First-principles data

When the Zr_Hf–Sr_Hf pair in orthorhombic HfO2 [Pca2_1] is calculated with PBE0 (remark: the host may rearrange around Sr_Hf–Zr_Hf(+2); the host may rearrange around Sr_Hf–Zr_Hf(+1)), the (+2/+1) CTL above the VBM is 0.94 eV. We ran r2SCAN with HSE06 band edges on Sn on Bi's site in tetragonal zircon BiVO4 [I41/amd] (in the growth that favours it most) and found that its defect formation enthalpy with the Fermi energy at midgap is 1.14 eV. When a tetragonal Pd5SnP(1 0 0) slab [P4/mmm] (top layer a half-occupied layer of Pd2Sn, then Pd3P) is calculated with r²SCAN, the work function is 4.34 eV. When a rhombohedral NaBS2(11-20) slab [R-3c] (top layer Na2S, then S, from the bulk band edges) is calculated with HSE06, the conduction band minimum below the vacuum level is 1.58 eV.